First-principles data

Q: What does r²SCAN+rVV10 with HSE06 band edges give for interstitial Cu in Mg3CdTe4 in P-43m (an ordered alloy, in the growth that favours it most, with chemical potentials relative to the elements of 0 eV for Cu) (remark: a lower state may be missing; the defect may not keep this charge in a larger cell; not checked against measurements)?
A: The formation energy with Fermi level at valence band top (charge +2) is 0.23 eV.

Q: What does ωB97M-V/SMD//B3LYP-D4 give for the aqueous cleavage of the Si-C bond of Si(OH)2-CH2 in the ring Si(OH)2CH2(SiH2CH2) (a cluster model of SiC or SiCO) by HF2⁻ (3 additional explicit H₂O, etchant at 1 mol L⁻¹, associative reaction path) (remark: this method missed its lab check; the change with temperature is unreliable)?
A: The Gibbs energy barrier at 80 °C (largest rise from the reactants or any minimum reached first) is 87.0 kJ/mol and the log10 of the Eyring rate per bond in s⁻¹ (80 °C, 1 mol/L of etchant) is 0.0.

Task: estimate the transition-state theory on ωB97M-V//r²SCAN+rVV10 result for the reaction Ge-H* + ZnEt2 → Ge-Et* + ZnHEt (ligand's swap with surface hydrogen) on H-passivated Ge(100)-(2×1), each dimer atom bonded to one H (lateral cell area of 1.28 nm²) (remark: not checked against measurements).
Answer: log10 of the rate constant of crossing the barrier in s⁻¹ (from the adsorbed state, 100 °C) -10.2, log10 of the rate constant of crossing the barrier in s⁻¹ (from the adsorbed state, 200 °C) -5.5, log10 of the rate constant of crossing the barrier in s⁻¹ (from the adsorbed state, 300 °C) -2.5 and log10 of the rate constant of crossing the barrier in s⁻¹ (from the adsorbed state, 400 °C) -0.3

Q: What does r2SCAN meta-GGA give for interstitial B at the coincidence interface of Pnma NiSi(010) with Ta-terminated WC-type TaN(0001) (solute coverage 1 atom per 1.42 nm², 5:19 coincidence cell, 7.4° rotation, TaN strained 3.5% and -3%) (remark: not checked against measurements; an idealized interface, with no sites tried inside the TaN; the host has moments that may be an artifact; the conductor would break within itself first)?
A: The free-surface segregation energy from an interstitial site in bulk NiSi (negative if bound) (solute on the NiSi fracture surface) is -2.30 eV.

Q: What does PBEsol (partly with r²SCAN force constants) + T-matrix and Boltzmann transport give for Sr on C's site in C in Fd-3m (charge +1, 3 unpaired electrons, no free-carrier scattering, 1e20 defects/cm³) (remark: the same calculation in r2SCAN missed its lab check on dopants that give free carriers; leaves out scattering by the defect's spin or reorientation; from a small supercell, whose images affect the defect strongly)?
A: The lattice thermal conductivity at 300 K (with only the defect's mass change) is 572 W/(m K) and the lattice thermal conductivity at 300 K (with only the defect's force-constant change) is 524 W/(m K).

Q: What does TASK on r²SCAN+rVV10 geometries give for a shorted capacitor of polar (Pca21) ZrO2 (001) between Mo(110) electrodes (8 cation planes thick, bcc Mo strained to fit the film, abrupt single-domain model, polarization counted from cubic fluorite, with 1/2 H added for each outermost cation at its top interface, at the bottom electrode) (remark: the same calculation in r2SCAN+rVV10 missed its lab check; includes any change in the interface's bonding)?
A: The change in the electron barrier on polarization switching (pointing away from the electrode minus toward it) is 0.03 eV.

Task: estimate the r2SCAN meta-GGA result for a Ga atom (bonded to 4 O; 2.52 Å from the defect) at an O vacancy holding two H (charge +2; as one H on metal and a hydroxyl; the missing O was bonded to 3 Ga; nearest metals Ga at 1.8 Å, Ga at 2.1 Å, Ga at 2.1 Å, Ga at 3.1 Å and Ga at 3.6 Å) in In-Ga-O in the amorphous phase (In:Ga at. ratio 1:5) (remark: such values missed their lab check; a learned potential made the glass).
Answer: quadrupole coupling C_Q of ⁷¹Ga -31.6 MHz and field-gradient asymmetry η 0.71

Task: estimate the rev-vdW-DF2 result for an ordered monolayer of the thiol C6H6S (R-SH → RS* + H*, R = phenyl, H* on a surface anion) on bare tetragonal SrTiO3(001), SrO-ended (4.95 molecules per nm², 3 per cell) (remark: protons moved, so the layer isn't quite the equation's product).
Answer: mean number of bonds to the surface 2 per molecule and mean bond length from the molecule's S to the surface's Sr 3.10 Å

Q: What does r²SCAN on HSE06 geometries give for Pd on Ti's site in rutile TiO2 in P42/mnm (charge +2, spin 1, about Cs symmetry, nucleus: O with 3 Ti at 1.91 to 2.04 Å, 2.76 Å from the atom with the most spin, mean of 4 alike) (remark: a lower, rearranged state exists; in a test radical the isotropic part was over 25% off the all-electron value)?
A: The isotropic ¹⁷O hyperfine coupling a is -2.17 MHz and the axial ¹⁷O hyperfine coupling b (A∥ = a + 2b) is -2.52 MHz.

Q: What does HSE06-D3(BJ)//r²SCAN+rVV10 give for the reaction O-H* + Zr(NMe2)4 → O-Zr(NMe2)3* + HNMe2 (first ligand exchange) on a-SiO$_2$ surface with an areal OH density of 4.1 × 10¹⁴ cm⁻² (lateral cell size 1.45 nm²) (remark: one patch of a glass that a learned potential made; other bonds change too; the saddle covers only a later part of the step)?
A: The calculated gap of the thin slab with its surface states (at the transition state) is 3.83 eV.

Q: What does rev-vdW-DF2 give for the band of the symmetric Ru-O stretch of O bonded to three Ru and Ti (the higher in wavenumber of 2 such; one mode per cell) at the reacting site after the step TiCl4 → TiCl3* + Cl* on Ru(0001), with a quarter layer of O in hcp hollows (2×2) (1.0 nm² cell) (remark: such values missed their lab check in r2SCAN+rVV10; the product may have lower forms)?
A: The harmonic wavenumber is 364 cm-1.

Task: estimate the LAK on r²SCAN geometries result for a Zn atom (bonded to 4 O; 3.38 Å from the defect) at interstitial H (charge -1; as a hydroxyl; nearest metals Ga at 2.4 Å, Ga at 2.7 Å, Ga at 2.7 Å, In at 2.7 Å and In at 2.8 Å) in amorphous In-Ga-Zn-O (In:Ga:Zn = 1:3:2) (remark: such values missed their lab check; a learned potential made the glass; metals trap two of the electrons, and in HSE06 such forms are almost never as stable as charge +1; the sign means little, as η is near 1).
Answer: quadrupole coupling C_Q of ⁶⁷Zn 17.3 MHz

Q: What does HSE06 hybrid DFT give for monoclinic (P21/c) ZrO2 with Sc on 6.25% of the cation sites and H on 3.12% of the anion sites (stress-free, one quasi-random Zr30Sc2O62H2 cell) (remark: not checked against measurements)?
A: The shortest edge of the pseudocubic cell is 5.150 Å, the middle edge of the pseudocubic cell is 5.185 Å and the longest edge of the pseudocubic cell is 5.316 Å.

Q: What does r²SCAN+rVV10 give for the reaction O-H* + (O)2Ta(NtBu)(NEt2)* → (O)3Ta(NtBu)* + HNEt2 (later ligand exchange; following O-H* + Ta(NtBu)(NEt2)3 → O-Ta(NtBu)(NEt2)2* + HNEt2 and then O-H* + O-Ta(NtBu)(NEt2)2* → (O)2Ta(NtBu)(NEt2)* + HNEt2; the grafted Ta is bonded to two O and one OH of the surface) on hydroxylated α-Al$_2$O$_3$(0001), with 15.3 bridging OH per nm² (lateral cell size 1.37 nm²) (remark: not checked against measurements)?
A: The reaction energy (to the separated products) is 0.61 eV, the reaction energy (to the adsorbed products, before desorption) is -0.45 eV and the desorption energy of the gaseous product is 1.07 eV.

Q: What does r2SCAN meta-GGA give for interstitial F at the metastable form of the coincidence interface of C54 TiSi2(001) with N-terminated TiN(111) (most stable interstitial site, one solute atom per 1.38 nm², matched at 7:19 surface cells, rotated by 4.2°, TiN strained by -3.1% and -3.6%, with a the shortest axis and c the longest) (remark: not checked against measurements; an idealized interface, with no sites tried inside the TiN; the clean interface may be only metastable)?
A: The segregation energy from an interstitial site in bulk TiSi2 (negative if bound) is -3.04 eV.

Task: estimate the HSE06 hybrid DFT result for a niobium–yttrium defect pair (Nb$_{\mathrm{Hf}}$–Y$_{\mathrm{Hf}}$) in monoclinic hafnium(IV) oxide (charge -1, spin 1/2, about C1 symmetry, nucleus: O with 1 Hf at 2.01 Å, 1 Nb at 2.02 Å and 1 Y at 2.27 Å, 2.02 Å from the atom with the most spin).
Answer: principal ¹⁷O hyperfine value (smallest in size) -6.69 MHz, principal ¹⁷O hyperfine value (middle in size) 7.65 MHz, principal ¹⁷O hyperfine value (largest in size) 8.76 MHz and core-polarization part of the isotropic ¹⁷O hyperfine coupling 2.11 MHz

Task: estimate the DD-PBE0 on HSE06 geometries result for an yttrium–vacancy defect pair (Y$_{\mathrm{Zr}}$–V$_{\mathrm{O}}$) in ordered Hf$_{0.5}$Zr$_{0.5}$O$_2$ in Pc (polar orthorhombic phase, Hf and Zr in alternate (001) planes, charge 0, spin 1/2, on the O site with 1 Hf and 2 Zr at a mean 2.11 Å, about C1 symmetry, nucleus: Y with 7 O at 2.20 to 3.00 Å, part of the defect, 3.82 Å from the atom with the most spin).
Answer: net spin on the atom (in its Voronoi cell) 0.199 electrons

Task: estimate the ωB97M-V/C-PCM//B3LYP-D4 result for breaking of the Si-O bond of Si(OH)$_2$-O in ring Si(OH)$_2$O(SiH$_2$O) (strained SiO$_2$ cluster) by water, with NH$_3$ assisting, in aqueous solution (3 additional explicit H₂O, etchant at 1 mol L⁻¹, alternative pathway (associative) rather than the lowest found) (remark: this method missed its lab check).
Answer: Gibbs energy barrier at 25 °C (largest rise from the reactants or any minimum reached first) 30.8 kJ/mol

Q: What does LDA on r²SCAN+rVV10 geometries give for a shorted capacitor of tetragonal (P4mm) BaTiO$_3$ (001) on SrO-ended SrRuO$_3$(001) and under Al(001) (TiO$_2$-ended film 17 cation planes thick, cubic perovskite SrRuO$_3$ and fcc Al in-plane matched to the film, abrupt single-domain, down-polarized state reached by spontaneous switching from up) (remark: not checked against measurements; an electrode reconstructed; carriers spilled into the film in r2SCAN+rVV10, so barriers and fields reflect a pinned band edge, not the interface)?
A: The out-of-plane electric field in the film (negative if it opposes the polarization) is 1.1 MV/cm.

Q: What does r2SCAN meta-GGA give for Bi_i in amorphous W$_4$N (inserted into the largest voids, then relaxed, average over sites) (remark: this method missed its lab check; a learned potential made the glass; the glass settled further at some sites; single hops understate the barrier to diffusion)?
A: The barrier of the easiest single hop is 2.07 eV and the solution energy at the easiest hop's saddle (against bulk Bi) is 5.41 eV.

Q: What does LAK on r²SCAN geometries give for an In atom (bonded to 6 O; 2.58 Å from the defect) at interstitial H (charge -1; as a hydroxyl; nearest metals Zn at 2.4 Å, In at 2.6 Å, In at 2.9 Å, In at 3.0 Å and In at 3.0 Å) in In-Zn-O in the amorphous phase (In:Zn at. ratio 5:1) (remark: such values missed their lab check, which had only other elements; a learned potential made the glass; the structure isn't a minimum in HSE06; it may ionize in a larger cell; metals trap two of the electrons, and in HSE06 such forms are almost never as stable as charge +1; includes a lasting rearrangement of the glass)?
A: The quadrupole coupling C_Q of ¹¹⁵In is 191 MHz.

Task: estimate the r²SCAN+rVV10 result for the reaction Si-O + HBr → Si-Br + H-O of one molecule with one Si-O bond in amorphous Si$_{36}$F$_8$O$_{68}$ representing fluorosilicate glass (SiOF) with 7 at.% F (one representative site, d(Si–O) = 1.62 Å, ∠Si–O–Si = 142°, attacked Si bound to 4 O, leaving O to 2 Si) (remark: the glass is a bond-switching model).
Answer: zero-point correction to the energy of the molecule beside the bond before it reacts (relative to the free gas and the empty glass) 0.04 eV and zero-point correction to the reaction energy (from the free gas and the empty glass) 0.12 eV

Q: What does DD-RSH-CAM give for substitutional vanadium on the lead site in lead zirconate titanate 50/50 (Pb$_2$ZrTiO$_6$) in R3m (site 3a, first coordination shell 9 × O, average site–O distance 2.77 Å) (remark: a charge may not be stable; a further charge may be stable; this method missed its lab check)?
A: The highest stable charge is 3 e and the lowest stable charge is -3 e.

Task: estimate the HSE06 on r²SCAN geometries result for a Zn atom (bonded to 4 O; 3.42 Å from the defect) at interstitial H (charge -1; as H on metal; nearest metals Zn at 1.7 Å, Ga at 1.8 Å, Zn at 3.1 Å, Zn at 3.2 Å and Ga at 3.2 Å) in Ga-Zn-O in the amorphous phase (Ga:Zn at. ratio 1:1) (remark: such values missed their lab check; a learned potential made the glass; usually not the lowest form at this charge).
Answer: quadrupole coupling C_Q of ⁶⁷Zn 24.0 MHz